DFT results

NbCoPtSi$_{2}$ in I$\bar{4}$m2, #119 by DFT-r2SCAN → ρ$_{calc}$ 9.592 g/cm³, mean NN distance 2.414 Å, lattice parameter along the a axis 3.692 Å, lattice parameter c 10.24 Å, ⟨d$_{NN}$⟩ (Pt site, 4-fold coordination) 2.328 Å
MgBeZnSe$_{3}$ in P3m1, #156 by DFT-HSE06 → ρ$_{calc}$ 4.204 g/cm³, mean NN distance 2.368 Å, lattice parameter along the a axis 3.945 Å, lattice parameter c 9.834 Å, ⟨d$_{NN}$⟩ (Be site, 4-fold coordination) 2.332 Å